Relaxed structures from a DFT study of interstitial H at the Σ3 (112)[1-10] symmetric tilt grain boundary in diamond-cubic Si

They can include metastable forms and reference structures, such as a clean host or a free molecule. Learned potentials proposed many of the starting structures, and made any amorphous part.

A periodic cell (HSi224, charge +1), relaxed in r2SCAN:
225
Lattice="11.549 9.4297 0 -3.8497 9.4297 0 0 0 31.8957" pbc="T T T"
Si -2.77 10.243 0.115
Si 0.869 10.24 0.111
Si 4.929 10.244 0.116
Si 8.568 10.241 0.111
Si 2.897 11.457 0.472
Si 10.597 11.458 0.472
Si -0.949 11.694 0.524
Si 6.751 11.694 0.523
Si 0.906 6.314 1.708
Si 4.892 6.315 1.705
Si -2.174 8.609 1.747
Si 5.524 8.609 1.747
Si 4.756 15.744 1.709
Si 8.742 15.745 1.705
Si 0.279 8.61 1.754
Si 7.979 8.611 1.754
Si -0.951 2.99 2.696
Si 2.902 3.176 2.718
Si 2.897 12.419 2.696
Si 6.754 12.607 2.717
Si -0.952 5.369 2.802
Si 2.901 5.574 2.762
Si 2.897 14.798 2.803
Si 6.751 15.004 2.762
Si 1.002 2.332 3.837
Si 0.948 11.759 3.847
Si 4.853 11.762 3.834
Si 8.65 11.762 3.848
Si -2.793 9.407 3.888
Si 0.89 9.404 3.908
Si 4.904 9.408 3.889
Si 8.599 9.407 3.905
Si 2.906 8.63 4.922
Si 6.762 18.063 4.927
Si -0.953 6.22 5.016
Si 6.748 6.218 5.017
Si 2.901 6.274 5.004
Si 6.756 15.707 5.003
Si -0.963 8.589 5.106
Si 6.742 8.588 5.093
Si 0.979 3.116 6.047
Si 4.833 12.549 6.042
Si 0.983 5.468 6.114
Si 4.815 5.462 6.122
Si 0.969 12.539 6.062
Si 8.677 12.544 6.062
Si 4.838 14.9 6.113
Si 8.667 14.898 6.128
Si 2.912 11.773 7.145
Si -0.938 2.34 7.157
Si 2.908 9.415 7.183
Si 10.63 9.409 7.189
Si -0.959 11.753 7.161
Si 6.745 11.76 7.156
Si -0.968 9.395 7.305
Si 6.759 9.4 7.29
Si 0.976 6.252 8.336
Si 0.997 8.599 8.315
Si 4.807 8.565 8.344
Si 8.714 8.603 8.315
Si 4.84 15.684 8.334
Si 4.824 6.218 8.357
Si -2.891 8.6 8.419
Si 8.679 15.684 8.353
Si 6.777 12.584 9.35
Si -0.925 3.129 9.364
Si 2.885 3.116 9.367
Si 2.916 12.551 9.351
Si -0.941 5.496 9.478
Si 2.884 5.482 9.475
Si 2.921 14.919 9.47
Si 6.756 14.94 9.483
Si 0.975 2.268 10.448
Si 8.693 11.745 10.399
Si 0.981 11.759 10.404
Si 4.858 11.774 10.426
Si 0.935 9.418 10.512
Si 8.746 9.401 10.518
Si 5.133 9.466 10.495
Si -2.888 9.365 10.686
H 3.954 9.152 11.594
Si 2.854 6.221 11.738
Si -0.929 6.292 11.724
Si 6.783 6.273 11.716
Si 6.716 15.716 11.733
Si 6.923 8.635 11.802
Si -0.899 8.659 11.806
Si 10.547 8.652 11.832
Si 2.521 8.537 11.979
Si 0.958 12.623 12.537
Si 8.673 12.62 12.53
Si 0.953 2.989 12.637
Si 4.823 12.411 12.643
Si 0.942 5.342 12.786
Si 4.831 5.517 12.771
Si 4.821 14.777 12.775
Si 8.669 14.938 12.758
Si 2.953 2.442 13.764
Si 2.804 11.852 13.754
Si 6.829 11.856 13.759
Si 10.509 11.853 13.768
Si -0.328 9.577 13.989
Si 7.449 9.573 13.972
Si 9.91 9.564 13.976
Si 2.119 9.589 14.072
Si 0.958 5.277 15.123
Si 4.814 5.426 15.118
Si 4.814 14.699 15.113
Si 8.664 14.856 15.108
Si -1.009 4.023 15.522
Si 2.93 4.032 15.525
Si 2.845 13.449 15.518
Si 6.787 13.452 15.518
Si -0.882 8.605 16.098
Si 2.765 8.592 16.124
Si 6.84 8.604 16.075
Si 10.475 8.599 16.083
Si -2.899 7.378 16.448
Si 4.812 7.387 16.442
Si 0.938 7.148 16.502
Si 8.655 7.146 16.487
Si -1.033 3.098 17.671
Si 2.949 3.106 17.677
Si -0.277 10.239 17.733
Si 2.176 10.24 17.735
Si 7.431 10.235 17.721
Si 9.883 10.235 17.714
Si 2.818 12.53 17.672
Si 6.802 12.53 17.672
Si 0.955 3.841 18.733
Si 0.949 6.238 18.695
Si 4.811 6.429 18.669
Si 4.809 13.271 18.729
Si 4.805 15.669 18.685
Si 8.658 15.852 18.671
Si 4.811 4.049 18.769
Si 8.66 13.473 18.77
Si -0.944 7.088 19.823
Si 2.855 7.087 19.806
Si 6.761 7.088 19.818
Si 6.705 16.515 19.806
Si -0.886 9.443 19.887
Si 2.805 9.441 19.87
Si 6.816 9.443 19.877
Si 10.505 9.44 19.857
Si 0.949 0.786 20.901
Si 4.803 10.216 20.9
Si 0.956 3.142 20.974
Si 0.964 12.629 20.985
Si 4.807 12.572 20.971
Si 8.663 12.626 20.985
Si 0.971 10.259 21.081
Si 8.673 10.257 21.073
Si -0.962 6.307 22.038
Si 2.88 6.301 22.015
Si 6.739 6.307 22.034
Si 6.729 15.731 22.015
Si -0.956 3.953 22.095
Si 2.876 3.95 22.08
Si 2.895 13.383 22.093
Si 6.726 13.38 22.08
Si 0.97 7.099 23.127
Si 4.801 7.082 23.119
Si 8.669 7.098 23.127
Si 8.648 16.512 23.12
Si -2.911 9.442 23.164
Si 4.791 9.442 23.163
Si 0.979 9.457 23.279
Si 8.68 9.457 23.274
Si -0.958 3.175 24.322
Si 2.88 3.164 24.301
Si -0.989 10.244 24.285
Si 6.713 10.244 24.283
Si 2.893 12.605 24.321
Si 6.729 12.593 24.3
Si 2.909 10.257 24.383
Si 10.607 10.256 24.383
Si 0.977 6.3 25.33
Si 4.796 6.295 25.325
Si 4.826 15.729 25.33
Si 8.645 15.724 25.326
Si 0.972 3.935 25.442
Si 4.802 3.928 25.432
Si 4.821 13.365 25.442
Si 8.651 13.358 25.432
Si -0.965 7.113 26.349
Si 6.734 7.112 26.349
Si 2.89 7.153 26.397
Si 6.738 16.583 26.398
Si -0.979 9.454 26.491
Si 6.721 9.454 26.49
Si 2.898 9.484 26.646
Si 10.597 9.484 26.646
Si 0.997 3.127 27.681
Si 0.888 10.192 27.739
Si 8.587 10.192 27.739
Si 0.933 12.555 27.674
Si 4.847 12.556 27.681
Si 8.632 12.555 27.674
Si -2.816 10.193 27.766
Si 4.884 10.193 27.765
Si -0.96 6.228 28.476
Si 6.739 6.228 28.476
Si 2.892 6.418 28.581
Si 6.741 15.848 28.581
Si -0.961 3.909 28.694
Si 2.892 4.059 28.715
Si 2.889 13.339 28.694
Si 6.741 13.489 28.716
Si -2.806 6.993 29.702
Si 0.89 6.991 29.699
Si 4.893 6.992 29.702
Si 4.739 16.421 29.7
Si -2.187 9.279 29.908
Si 0.277 9.279 29.898
Si 5.513 9.279 29.908
Si 7.976 9.279 29.898
Si -0.955 3.989 31.043
Si 2.895 13.419 31.043
Si 2.895 4.143 31.051
Si 6.745 13.573 31.052
Si 0.924 5.389 31.452
Si 4.866 5.389 31.452
Si 4.773 14.819 31.453
Si 8.716 14.818 31.452

A periodic cell (HSi224, charge +1), relaxed in r2SCAN:
225
Lattice="11.549 9.4297 0 -3.8497 9.4297 0 0 0 31.8957" pbc="T T T"
Si -2.798 10.247 0.07
Si 0.841 10.244 0.069
Si 4.902 10.247 0.07
Si 8.54 10.244 0.068
Si 2.869 11.462 0.427
Si 10.569 11.462 0.427
Si -0.977 11.698 0.479
Si 6.722 11.698 0.478
Si 0.876 6.317 1.664
Si 4.862 6.319 1.66
Si -2.205 8.613 1.704
Si 0.249 8.614 1.713
Si 5.495 8.613 1.703
Si 7.949 8.614 1.712
Si 4.726 15.747 1.664
Si 8.711 15.748 1.66
Si -0.984 2.992 2.653
Si 2.871 3.179 2.674
Si 2.871 5.577 2.717
Si 2.866 12.422 2.653
Si 6.72 12.609 2.672
Si 6.72 15.007 2.717
Si -0.983 5.372 2.758
Si 2.866 14.802 2.758
Si 0.97 2.334 3.791
Si -2.828 9.409 3.846
Si 4.872 9.409 3.844
Si 0.917 11.763 3.805
Si 4.82 11.764 3.792
Si 8.614 11.764 3.804
Si 0.86 9.408 3.868
Si 8.559 9.408 3.868
Si 2.877 8.635 4.883
Si 10.575 8.635 4.885
Si -0.987 6.223 4.972
Si 6.713 6.223 4.972
Si 2.872 6.279 4.958
Si 6.719 15.709 4.958
Si -0.997 8.592 5.062
Si 6.703 8.593 5.062
Si 0.946 3.12 6.001
Si 0.939 12.545 6.02
Si 8.633 12.546 6.019
Si 4.798 12.551 6.001
Si 0.953 5.472 6.066
Si 4.783 5.469 6.082
Si 4.801 14.902 6.069
Si 8.63 14.901 6.082
Si 2.892 9.41 7.147
Si -0.992 11.754 7.112
Si 2.879 11.771 7.104
Si 6.705 11.755 7.118
Si 10.572 11.771 7.1
Si 10.584 9.412 7.15
Si -1.002 9.396 7.264
Si 6.699 9.396 7.262
Si 4.788 6.248 8.31
Si 0.95 6.259 8.287
Si 0.97 8.608 8.267
Si 8.664 8.61 8.276
Si 4.799 15.69 8.289
Si 8.629 15.681 8.31
Si -2.931 8.601 8.372
Si 4.772 8.597 8.371
Si -0.981 3.13 9.304
Si 2.851 3.129 9.314
Si 2.888 12.56 9.309
Si 6.7 12.556 9.322
Si -0.976 5.496 9.411
Si 2.859 5.491 9.431
Si 6.728 5.497 9.422
Si 6.704 14.921 9.437
Si 0.946 11.739 10.323
Si 8.639 11.743 10.348
Si 0.931 2.283 10.372
Si 4.789 11.704 10.395
Si 0.975 9.399 10.476
Si 8.655 9.401 10.484
Si -2.945 9.383 10.637
Si 4.795 9.373 10.632
Si -0.972 6.298 11.651
Si 2.838 6.295 11.672
Si 6.753 6.301 11.664
Si -0.917 8.661 11.684
Si 6.795 8.665 11.744
Si 6.676 15.727 11.678
Si 2.815 8.658 11.752
Si 10.484 8.662 11.772
Si 0.993 12.623 12.448
Si 0.851 3.053 12.539
Si 8.628 12.633 12.474
Si 4.79 12.435 12.582
Si 0.925 5.412 12.72
Si 4.799 5.525 12.7
Si 4.785 14.796 12.725
Si 8.631 14.952 12.702
Si 2.894 2.753 13.631
Si 2.795 11.866 13.73
Si 6.788 11.865 13.709
Si 10.458 11.871 13.726
Si -0.189 9.273 13.908
Si 2.236 9.554 13.92
Si 7.405 9.578 13.907
Si 9.87 9.574 13.918
H -0.913 10.701 14.259
Si 0.91 5.324 15.064
Si 4.815 5.476 15.054
Si 4.791 14.72 15.061
Si 8.632 14.865 15.052
Si -1.038 4.043 15.475
Si 2.906 4.151 15.512
Si 2.821 13.474 15.476
Si 6.756 13.462 15.467
Si 2.779 8.614 16.046
Si 6.835 8.634 16.028
Si 10.457 8.621 16.028
Si -0.882 8.563 16.083
Si 8.64 7.164 16.439
Si -2.929 7.378 16.396
Si 4.817 7.417 16.399
Si 0.961 7.159 16.474
Si -1.052 3.115 17.624
Si 2.932 3.116 17.619
Si 2.805 12.549 17.625
Si 6.785 12.547 17.623
Si -0.273 10.255 17.661
Si 2.177 10.256 17.665
Si 7.418 10.254 17.677
Si 9.869 10.251 17.667
Si 4.801 6.441 18.618
Si 4.792 15.686 18.636
Si 8.641 15.864 18.625
Si 0.939 3.849 18.684
Si 4.795 4.061 18.719
Si 0.948 6.243 18.659
Si 4.795 13.289 18.683
Si 8.642 13.487 18.724
Si -0.956 7.101 19.769
Si 2.85 7.1 19.762
Si 6.748 7.101 19.772
Si -0.899 9.458 19.821
Si 2.794 9.455 19.809
Si 6.802 9.456 19.829
Si 10.49 9.455 19.808
Si 6.689 16.53 19.76
Si 0.936 0.796 20.848
Si 4.788 10.229 20.849
Si 0.942 3.151 20.926
Si 0.946 12.64 20.934
Si 4.791 12.585 20.923
Si 8.646 12.637 20.937
Si 0.958 10.271 21.02
Si 8.658 10.268 21.027
Si -0.972 3.965 22.044
Si 2.86 3.962 22.033
Si -0.977 6.32 21.986
Si 2.868 6.313 21.971
Si 6.724 6.319 21.986
Si 2.878 13.395 22.044
Si 6.709 13.391 22.034
Si 6.713 15.742 21.968
Si 0.954 7.109 23.078
Si 4.786 7.093 23.074
Si 8.653 7.108 23.081
Si -2.925 9.451 23.114
Si 4.773 9.453 23.114
Si 8.633 16.521 23.072
Si 0.962 9.468 23.223
Si 8.663 9.467 23.227
Si -1.004 10.253 24.235
Si 6.695 10.254 24.236
Si -0.975 3.186 24.272
Si 2.862 3.173 24.253
Si 2.89 10.266 24.333
Si 10.591 10.266 24.334
Si 2.873 12.615 24.272
Si 6.711 12.603 24.253
Si 0.958 6.309 25.281
Si 4.778 6.303 25.28
Si 4.808 15.737 25.283
Si 8.627 15.733 25.279
Si 0.953 3.944 25.394
Si 4.783 3.936 25.385
Si 4.802 13.373 25.394
Si 8.633 13.366 25.385
Si -0.984 7.12 26.302
Si 6.715 7.12 26.303
Si 2.87 7.161 26.351
Si -0.998 9.461 26.442
Si 6.701 9.462 26.442
Si 6.72 16.59 26.351
Si 2.877 9.492 26.596
Si 10.578 9.492 26.597
Si 0.976 3.133 27.633
Si 0.911 12.562 27.627
Si 4.825 12.563 27.633
Si 8.611 12.562 27.627
Si -2.836 10.2 27.718
Si 0.867 10.198 27.693
Si 4.863 10.2 27.717
Si 8.567 10.198 27.693
Si -0.982 6.234 28.429
Si 6.718 6.234 28.43
Si 2.869 6.424 28.535
Si 6.719 15.854 28.535
Si -0.982 3.915 28.648
Si 2.867 13.345 28.648
Si 2.869 4.065 28.67
Si 6.719 13.495 28.669
Si -2.828 6.997 29.655
Si 0.867 6.996 29.654
Si 4.871 6.997 29.655
Si 8.566 6.996 29.654
Si -2.211 9.284 29.862
Si 0.253 9.285 29.853
Si 5.488 9.284 29.861
Si 7.953 9.285 29.852
Si -0.98 3.993 30.997
Si 2.87 4.147 31.006
Si 2.869 13.423 30.997
Si 6.72 13.577 31.005
Si 0.898 5.394 31.407
Si 4.84 5.393 31.406
Si 4.748 14.824 31.407
Si 8.69 14.823 31.406

A periodic cell (HSi224, charge +1), relaxed in r2SCAN:
225
Lattice="11.549 9.4297 0 -3.8497 9.4297 0 0 0 31.8957" pbc="T T T"
Si -2.719 10.27 0.072
Si 0.919 10.267 0.07
Si 4.979 10.27 0.072
Si 8.618 10.267 0.071
Si 2.947 11.485 0.43
Si 10.647 11.485 0.43
Si -0.898 11.721 0.482
Si 6.8 11.722 0.483
Si 0.955 6.34 1.667
Si 4.94 6.342 1.663
Si -2.127 8.634 1.704
Si 0.328 8.637 1.714
Si 5.572 8.636 1.705
Si 8.027 8.637 1.715
Si 4.804 15.77 1.667
Si 8.789 15.769 1.664
Si -0.904 3.014 2.657
Si 2.95 3.201 2.678
Si 2.949 5.6 2.721
Si 2.944 12.445 2.656
Si 6.798 12.632 2.679
Si 6.797 15.03 2.723
Si -0.904 5.394 2.762
Si 2.945 14.825 2.761
Si 1.05 2.352 3.795
Si -2.75 9.427 3.846
Si 4.95 9.432 3.847
Si 0.995 11.785 3.81
Si 4.896 11.787 3.798
Si 8.694 11.785 3.808
Si 0.937 9.43 3.871
Si 8.637 9.43 3.87
Si 2.955 8.658 4.886
Si 6.803 18.086 4.888
Si -0.907 6.242 4.978
Si 6.792 6.246 4.976
Si 2.949 6.301 4.963
Si 6.797 15.73 4.965
Si -0.919 8.613 5.064
Si 6.781 8.615 5.065
Si 1.026 3.133 6.006
Si 1.016 12.567 6.027
Si 4.874 12.572 6.009
Si 8.716 12.566 6.023
Si 1.033 5.482 6.069
Si 4.861 5.491 6.085
Si 4.877 14.924 6.077
Si 8.71 14.92 6.086
Si -0.896 2.36 7.11
Si -0.91 11.774 7.124
Si 2.952 11.796 7.118
Si 6.786 11.778 7.118
Si 2.968 9.433 7.151
Si 10.664 9.429 7.153
Si -0.925 9.412 7.266
Si 6.778 9.419 7.265
Si 1.029 6.26 8.291
Si 4.866 6.276 8.312
Si 1.047 8.605 8.253
Si 8.742 8.632 8.279
Si 4.876 15.71 8.3
Si 8.714 15.699 8.314
Si -2.853 8.617 8.376
Si 4.85 8.624 8.373
Si 2.925 3.142 9.334
Si -0.891 3.153 9.315
Si 2.964 12.581 9.332
Si 6.786 12.581 9.319
Si -0.895 5.517 9.429
Si 2.948 5.51 9.441
Si 6.787 14.944 9.441
Si 2.946 14.952 9.434
Si 1.022 11.693 10.299
Si 8.725 11.774 10.348
Si 1.011 2.289 10.393
Si 4.877 11.729 10.392
Si 1.027 9.366 10.462
Si 8.75 9.436 10.481
Si -2.843 9.389 10.64
Si 4.866 9.399 10.635
Si -0.881 6.317 11.673
Si 2.876 6.358 11.672
Si 6.869 6.374 11.665
Si -0.836 8.678 11.738
Si 6.883 8.73 11.742
Si 6.768 15.757 11.679
Si 2.875 8.713 11.76
Si 10.574 8.69 11.771
H 4.89 4.401 11.965
Si 1.021 12.329 12.516
Si 8.72 12.655 12.477
Si 0.993 3.039 12.569
Si 4.895 12.473 12.57
Si 1.008 5.397 12.733
Si 4.879 14.831 12.733
Si 8.718 14.971 12.707
Si 4.875 5.785 12.761
Si 2.952 2.44 13.742
Si -0.992 2.461 13.713
Si 2.937 11.872 13.746
Si 6.881 11.897 13.714
Si -0.226 9.583 13.907
Si 2.253 9.592 13.921
Si 7.49 9.609 13.913
Si 9.954 9.6 13.919
Si 1.007 5.311 15.066
Si 4.87 5.418 15.086
Si 4.881 14.747 15.067
Si 8.72 14.896 15.055
Si -0.958 4.057 15.469
Si 2.969 4.053 15.477
Si 2.922 13.487 15.477
Si 6.846 13.491 15.472
Si -0.804 8.639 16.032
Si 2.834 8.63 16.031
Si 6.901 8.641 16.02
Si 10.536 8.642 16.026
Si 1.013 7.183 16.442
Si 8.718 7.189 16.442
Si -2.834 7.422 16.387
Si 4.873 7.419 16.379
Si -0.975 3.133 17.619
Si 3.01 3.132 17.632
Si 2.881 12.561 17.628
Si 6.862 12.565 17.623
Si -0.207 10.266 17.674
Si 2.246 10.268 17.665
Si 7.486 10.268 17.672
Si 9.941 10.269 17.663
Si 1.015 6.275 18.638
Si 4.873 6.457 18.612
Si 4.868 15.705 18.636
Si 8.721 15.891 18.613
Si 1.013 3.876 18.681
Si 4.872 4.078 18.721
Si 4.872 13.307 18.682
Si 8.721 13.511 18.72
Si -0.881 7.12 19.769
Si 2.919 7.118 19.752
Si 6.822 7.121 19.766
Si -0.823 9.475 19.83
Si 2.87 9.473 19.808
Si 6.877 9.476 19.828
Si 10.566 9.475 19.805
Si 6.769 16.55 19.755
Si -2.839 10.248 20.847
Si 4.864 10.248 20.849
Si 1.017 3.175 20.923
Si 4.868 12.604 20.923
Si 1.026 12.658 20.937
Si 8.724 12.66 20.935
Si 1.036 10.288 21.023
Si 8.734 10.29 21.024
Si -0.895 3.984 22.046
Si 2.936 3.981 22.031
Si -0.9 6.338 21.985
Si 2.943 6.332 21.964
Si 6.798 6.339 21.983
Si 2.956 13.414 22.046
Si 6.787 13.411 22.032
Si 6.791 15.763 21.965
Si -2.839 7.113 23.071
Si 1.031 7.128 23.076
Si 4.861 7.113 23.07
Si 8.73 7.129 23.077
Si -2.85 9.473 23.113
Si 4.85 9.473 23.114
Si 1.041 9.488 23.225
Si 8.74 9.488 23.225
Si -0.927 10.274 24.234
Si 6.772 10.274 24.235
Si -0.898 3.205 24.274
Si 2.939 3.193 24.252
Si 2.968 10.286 24.335
Si 10.667 10.286 24.334
Si 2.951 12.635 24.274
Si 6.789 12.623 24.253
Si 1.036 6.329 25.28
Si 4.855 6.324 25.278
Si 4.885 15.759 25.28
Si 8.704 15.754 25.278
Si 1.031 3.964 25.394
Si 1.011 13.387 25.385
Si 4.88 13.395 25.395
Si 8.71 13.387 25.385
Si -0.906 7.141 26.302
Si 6.792 7.141 26.302
Si 2.947 7.181 26.351
Si -0.921 9.482 26.442
Si 6.779 9.483 26.443
Si 6.797 16.611 26.351
Si 2.955 9.513 26.598
Si 10.655 9.513 26.598
Si 1.053 3.155 27.634
Si 0.989 12.584 27.628
Si 4.903 12.585 27.634
Si 8.688 12.584 27.628
Si -2.758 10.221 27.718
Si 0.945 10.22 27.693
Si 4.941 10.222 27.718
Si 8.644 10.22 27.694
Si -0.904 6.256 28.43
Si 6.795 6.256 28.43
Si 2.947 6.446 28.536
Si 6.797 15.876 28.536
Si -0.905 3.937 28.649
Si 2.945 13.367 28.649
Si 2.947 4.087 28.671
Si 6.797 13.517 28.671
Si -2.75 7.02 29.657
Si 0.945 7.019 29.655
Si 4.949 7.02 29.656
Si 4.794 16.449 29.655
Si -2.133 9.307 29.863
Si 0.331 9.308 29.854
Si 5.566 9.308 29.863
Si 8.03 9.308 29.854
Si -0.902 4.016 30.999
Si 2.948 4.17 31.008
Si 2.947 13.446 30.999
Si 6.797 13.6 31.008
Si 0.976 5.417 31.409
Si 4.918 5.417 31.408
Si 4.826 14.847 31.409
Si 8.768 14.846 31.408

A periodic cell (HSi224, charge +1), relaxed in r2SCAN:
225
Lattice="11.549 9.4297 0 -3.8497 9.4297 0 0 0 31.8957" pbc="T T T"
Si 2.957 11.404 0.346
Si 10.657 11.405 0.345
Si -0.889 11.641 0.397
Si 6.811 11.642 0.398
Si 0.964 6.26 1.581
Si 4.95 6.261 1.577
Si -2.117 8.555 1.62
Si 0.337 8.557 1.63
Si 5.583 8.555 1.621
Si 8.037 8.557 1.63
Si 4.814 15.691 1.58
Si 8.799 15.691 1.577
Si -0.896 2.935 2.571
Si 2.96 3.122 2.592
Si 2.959 5.52 2.632
Si 2.954 12.364 2.571
Si 6.81 12.552 2.593
Si 6.808 14.95 2.633
Si -0.896 5.314 2.673
Si 2.956 14.744 2.672
Si 1.058 2.276 3.709
Si 1.005 11.705 3.724
Si 4.908 11.706 3.71
Si 8.705 11.706 3.725
Si 0.948 9.35 3.785
Si -2.741 9.351 3.762
Si 4.96 9.352 3.763
Si 8.647 9.351 3.786
Si 2.965 8.577 4.801
Si 6.813 18.007 4.802
Si -0.9 6.165 4.886
Si 2.96 6.221 4.873
Si 6.804 6.165 4.885
Si 6.806 15.651 4.873
Si -0.909 8.534 4.977
Si 6.791 8.534 4.979
Si 1.035 3.061 5.919
Si 1.027 12.485 5.94
Si 4.885 12.491 5.92
Si 8.725 12.488 5.942
Si 1.04 5.412 5.976
Si 4.874 5.409 5.989
Si 4.889 14.842 5.985
Si 8.717 14.842 5.993
Si -0.883 2.281 7.026
Si -0.906 11.694 7.032
Si 2.966 11.712 7.026
Si 6.795 11.695 7.034
Si 2.978 9.351 7.065
Si 10.673 9.351 7.068
Si -0.915 9.335 7.178
Si 6.787 9.336 7.18
Si 1.037 6.204 8.194
Si 4.889 6.192 8.212
Si 8.753 8.549 8.193
Si 1.055 8.552 8.185
Si 4.887 15.63 8.206
Si 8.71 15.626 8.218
Si -2.843 8.547 8.292
Si 4.859 8.54 8.288
Si -0.884 3.065 9.235
Si 2.944 3.061 9.237
Si 2.974 12.498 9.232
Si 6.789 12.493 9.237
Si -0.893 5.431 9.304
Si 2.956 5.425 9.313
Si 2.968 14.865 9.34
Si 6.793 14.858 9.351
Si 1.029 2.227 10.322
Si 4.879 11.642 10.312
Si 1.037 11.682 10.258
Si 8.729 11.678 10.261
Si 1.049 9.341 10.393
Si 8.745 9.336 10.402
Si -2.834 9.317 10.562
Si 4.876 9.31 10.553
Si -0.911 6.255 11.536
Si 2.971 6.255 11.541
Si 6.842 6.239 11.582
Si -0.815 8.616 11.65
Si 6.766 15.668 11.59
Si 2.886 8.614 11.676
Si 6.881 8.602 11.659
Si 6.732 18.032 11.684
Si 1.031 5.257 12.396
Si 1.041 12.558 12.389
Si 8.719 12.562 12.388
Si 1.028 2.905 12.544
Si 4.88 12.374 12.497
Si 4.891 5.446 12.611
Si 4.877 14.734 12.637
Si 8.719 14.879 12.612
Si -0.796 11.79 13.627
Si 2.882 11.799 13.627
Si 6.878 11.801 13.625
Si 10.552 11.791 13.629
H 1.033 5.993 13.843
Si -0.199 9.494 13.828
Si 2.264 9.507 13.835
Si 7.488 9.511 13.823
Si 9.953 9.5 13.835
Si 4.895 5.394 14.962
Si 4.877 14.659 14.974
Si 8.709 14.825 14.963
Si 1.027 5.14 15.234
Si -0.999 3.954 15.383
Si 3.054 3.952 15.384
Si 2.912 13.403 15.379
Si 6.843 13.402 15.38
Si -0.804 8.555 15.946
Si 2.856 8.555 15.946
Si 6.909 8.561 15.941
Si 6.69 17.984 15.946
Si -2.829 7.339 16.311
Si 4.884 7.34 16.309
Si 1.026 7.134 16.429
Si 4.872 16.529 16.356
Si 2.887 12.484 17.533
Si 6.869 12.485 17.537
Si -0.968 3.049 17.55
Si 3.024 3.049 17.553
Si -0.199 10.18 17.593
Si 2.256 10.189 17.582
Si 7.495 10.188 17.59
Si 9.948 10.184 17.582
Si 4.883 6.378 18.534
Si 8.727 15.808 18.537
Si 1.027 3.791 18.608
Si 4.886 3.999 18.641
Si 1.026 6.192 18.604
Si 4.877 13.225 18.596
Si 8.724 13.43 18.641
Si 4.874 15.622 18.552
Si -0.882 7.041 19.703
Si 2.94 7.042 19.689
Si 6.832 7.04 19.687
Si 2.879 9.396 19.727
Si 6.886 9.396 19.746
Si 10.575 9.393 19.726
Si 6.773 16.468 19.674
Si -0.813 9.396 19.753
Si -2.83 10.165 20.77
Si 4.873 10.169 20.768
Si 4.876 12.525 20.839
Si 1.026 3.091 20.85
Si 1.046 10.209 20.945
Si 8.742 10.208 20.944
Si 1.035 12.579 20.856
Si 8.732 12.578 20.855
Si -0.894 6.258 21.915
Si 2.954 6.253 21.895
Si 6.809 6.26 21.904
Si 6.794 13.332 21.95
Si 6.799 15.683 21.884
Si -0.888 3.904 21.967
Si 2.948 3.902 21.952
Si 2.966 13.335 21.964
Si -2.834 7.033 22.995
Si 4.874 7.034 22.994
Si 1.04 7.05 23
Si -2.841 9.393 23.035
Si 4.86 9.394 23.033
Si 4.889 16.479 22.997
Si 1.051 9.409 23.146
Si 8.749 9.409 23.145
Si -0.889 3.125 24.194
Si 2.949 3.114 24.173
Si -0.918 10.195 24.155
Si 6.782 10.195 24.154
Si 6.798 12.544 24.17
Si 2.961 12.556 24.192
Si 2.978 10.207 24.255
Si 10.676 10.207 24.255
Si 4.866 6.245 25.2
Si 1.045 6.25 25.202
Si 4.895 15.68 25.2
Si 8.713 15.675 25.2
Si 1.04 3.886 25.314
Si 1.021 13.308 25.304
Si 4.89 13.315 25.313
Si 8.719 13.308 25.304
Si -0.898 7.063 26.221
Si 6.803 7.063 26.222
Si 2.957 7.103 26.27
Si 6.805 16.533 26.271
Si -0.911 9.404 26.362
Si 6.788 9.404 26.361
Si 2.965 9.434 26.517
Si 10.664 9.434 26.518
Si 0.999 12.504 27.546
Si 8.697 12.504 27.546
Si 1.063 3.076 27.552
Si -2.749 10.143 27.637
Si 0.955 10.141 27.612
Si 4.951 10.143 27.637
Si 8.654 10.141 27.612
Si 4.913 12.506 27.552
Si -0.894 6.177 28.348
Si 6.806 6.177 28.348
Si 2.957 6.367 28.454
Si 6.806 15.797 28.454
Si -0.895 3.858 28.566
Si 2.957 4.008 28.588
Si 2.955 13.288 28.566
Si 6.806 13.438 28.588
Si -2.741 6.941 29.573
Si 0.955 6.939 29.572
Si 4.959 6.941 29.574
Si 4.804 16.369 29.572
Si -2.123 9.228 29.78
Si 0.341 9.228 29.772
Si 5.576 9.228 29.781
Si 8.04 9.228 29.772
Si -0.893 3.936 30.916
Si 2.958 4.09 30.924
Si 2.957 13.365 30.916
Si 6.807 13.519 30.924
Si 0.986 5.337 31.324
Si 4.928 5.336 31.323
Si 4.836 14.766 31.324
Si 8.778 14.766 31.323
Si -2.709 10.191 31.884
Si 0.929 10.187 31.882
Si 4.99 10.191 31.885
Si 8.628 10.187 31.883
